Computed values

r²SCAN+rVV10 run on clean amorphous Al₂O₃ surface, etch step PF3(g) → F (on 1 Al) + PF2 (on 1 O) (PF3 breaking its P-F bond), 1.11 nm² surface cell (remark: not checked against measurements; one patch of a glass that a learned potential made) finished: barrier height ΔE‡ above the adsorbed pre-reaction complex = 0.07 eV, transition-state energy minus the sum of the isolated reactant energies = -0.72 eV, reverse activation barrier = 1.54 eV
HSE06 on r²SCAN+rVV10 geometries run on bilayer of GaSe-type Ga2SSe (S-Ga-Ga-Se from the bottom) on HfS2 in AbC BccB stacking, site order bottom to top, uppercase = anion, coherently strained layers (remark: not checked against measurements) finished: valence-band maximum (VBM) energy referenced to the upper vacuum level, at a fraction 0.17 of the path from Γ to K = -6.390 eV, VBM weight on layer 1 from the bottom = 10 %, VBM weight on layer 2 from the bottom = 90 %, CB edge position (M point) vs. top vacuum level = -4.708 eV, share of the CBM partial charge density in layer 1 from the bottom = 100 %, share of the CBM partial charge density in layer 2 from the bottom = 0.00 %
PBEsol ΔSCF on r²SCAN+rVV10 geometries run on bare GaN(10-10), surface Ga atom (bonded to 3 N, and to O of the adsorbate; 0.1 Å below the adsorbate-free surface's top heavy atom) beside reacted AlMe2(OiPr) (split into C4H10AlO (on Ga and N) and CH3 (on Ga)), coverage 1.01 per nm² (remark: its lab check passed, but had no case like this; its calibration, in a metal, may not carry over; other products may be lower) finished: Ga 2p3/2 binding energy (referenced to the vacuum level of the adsorbate-free surface, calibrated to one measured line) = 1121.77 eV
ωB97X-D3(BJ) run on the gas-phase protolysis Sn(CH3)2(NH2)2 + NH3 → Sn(CH3)(NH2)3 + CH4 finished: r(Sn–N) for the bond formed in the first product = 2.02 Å, Mayer bond order (MBO) of the newly formed Sn–N bond in the first product = 0.97, partial atomic charge (Hirshfeld) on Sn in product 1 = 0.64 e, d(H–C) of the new bond in the second product = 1.10 Å, second-product Mayer bond order for the newly created H–C bond = 1.00
r²SCAN+rVV10 run on GeSe₂ in the amorphous state, reaction Ge-Se + HF → Ge-F + H-Se of one molecule with one Ge-Se bond, attack on the Ge of an GeSe2 unit at one 2.56 Å bond chosen for a low saddle point, leaving Se shared by 2 Ge with a bridging angle of 111° (remark: a learned potential made the glass; other bonds change too) finished: zero-point energy (ZPE) contribution to the transition state energy, referenced to the isolated molecule and the empty glass = 0.03 eV
r²SCAN on HSE06 geometries run on bixbyite In₂O₃, nearest-neighbor Ga_In–C_O pair, charge +3, spin 1/2, on the In site with 6 O at a mean 2.19 Å, about C1 symmetry, nucleus: In with 5 O at 2.06 to 2.17 Å, 3.53 Å from the atom with the most spin (remark: probably depends on the cell's size; the isotropic part lacks core polarization) finished: A_iso(¹¹⁵In) = 538 MHz, axial component of the ¹¹⁵In hyperfine tensor, (A∥ − a_iso)/2 = 5.19 MHz
DFT (PBEsol) run on clean Si(001)-2×1, band of the twist of SiH2 bonded to Cl and Ge (one mode per cell) at the reacting site after the step SiH3Cl(g) → SiH2Cl* + H* (at the two atoms of one dimer (bare Si and bare Ge)), 2.4 nm² cell (remark: not checked against measurements; the product may have lower forms) finished: IR band intensity per simulation cell (electric field along the surface normal) = 0.7 km/mol
DFT (r2SCAN) run on amorphous In-Ga-Zn oxide (In:Ga:Zn = 3:2:1), In atom (bonded to 5 O; to 6 O without the defect; 2.34 Å from the defect) at an O vacancy (charge +2; the missing O was bonded to 4 In; nearest metals In at 2.3 Å, In at 2.4 Å, In at 2.6 Å, In at 2.7 Å and Ga at 3.3 Å) (remark: not checked against measurements; a learned potential made the glass; the structure isn't a minimum in HSE06; without the cell's charged background, about 0.2 eV higher per unit of positive charge; with the core hole its sign may differ) finished: initial-state indium 1s core-electron binding energy minus its mean value in the film without defects = 0.25 eV, initial-state contribution to the In 1s binding energy shift, referenced to the same atom with no defect present = 0.32 eV
ωB97M-V//ωB97X-D3(BJ) run on gas-phase dissociative electron attachment e⁻ + NbF5(OMe2) → NbF5⁻ + Me2O (remark: not checked against measurements) finished: thermodynamic energy threshold E_thr at 0 K = -0.94 eV
PW6B95-D3(BJ)//ωB97X-D3(BJ) run on the gas-phase protolysis Ru(NH2)F4 + NH3 → Ru(NH2)2F3 + HF (remark: the same calculation in ωB97M-V missed its lab check on transition metals' reaction enthalpies) finished: enthalpy change of the reaction at 298 K = -63.3 kJ mol⁻¹
transition-state theory on r²SCAN+rVV10 with RPBE's prefactor run on a single Zr adatom at an A step (with a square microfacet) of Co(0001) (remark: this method missed its lab check on barriers) finished: jump rate per path over the step edge to the lower terrace at 25 °C = 5.5e-12 s⁻¹, jump rate per path over the step edge to the lower terrace at 100 °C = 2.8e-07 s⁻¹, jump rate per path over the step edge to the lower terrace at 250 °C = 0.063 s⁻¹, jump rate per path over the step edge to the lower terrace at 400 °C = 58 s⁻¹
rev-vdW-DF2 run on bare Al(111) surface, ordered monolayer of the alkyne C20H38 (R-C≡CH → RCC* + ½ H2, R = octadecyl), molecules packed at 3.63 per nm², 1 to a cell (remark: this kind of calculation missed its lab check; such changes were mostly too negative; a thicker slab binds a little more weakly) finished: work function change upon coating = -1.22 eV
HSE06-D3(BJ)//r²SCAN+rVV10 run on α-quartz SiO2(10-10) with 7.6 vicinal silanols per nm², etch step (*O)3Si(OH) + HF(g) + NH3(g) → (*O)3SiF + H2O(g) + NH3(g) (HF replacing OH, with NH3 as the proton's relay), 1.31 nm² cell (remark: not checked against measurements; a proton is already shared or passed in the adsorbed state) finished: total binding energy of the two coadsorbed reactants relative to the free molecules and surface (negative if bound) = -1.72 eV
rev-vdW-DF2//r²SCAN+rVV10 run on clean (110) surface of GaAs, reaction Sb2(g) → Sb2* (adsorption of a growth species), 1.35 nm² surface cell (remark: not checked against measurements) finished: adsorbate binding energy E_b (negative if bound) = -1.64 eV
RPBE//rev-vdW-DF2 run on dissociation of adsorbed RuOF₄ into adsorbed RuF₄ and O on H-precovered Ru(0001) (11.8 H atoms per nm²), surface cell area 1.02 nm² finished: activation energy (E_a) relative to the adsorbed reactant state = 0.22 eV, saddle-point energy with respect to the gaseous reactant = -1.05 eV, change in apparent activation energy relative to the clean surface, both measured from the gas phase = 1.89 eV
r²SCAN-D4//rev-vdW-DF2 run on sublimation 1/3 Sn3(Me)6S3(s) → SnC2H6S(g), molecular solid, P21/c, 8 f.u. per primitive cell (remark: the same calculation in rev-vdW-DF2 missed its lab check on differences between like compounds) finished: molar sublimation enthalpy Δ_subH_m(298 K) = 210.2 kJ mol⁻¹